Q: What does DFT-r2SCAN give for the calcium gold arsenide Ca2AuAs (Fm-3m)?
A: The calculated band gap is 0.5 eV.

Q: What does r²SCAN+rVV10 give for C2H6CdO6 (P21/c)?
A: The calculated band gap is 5.2 eV.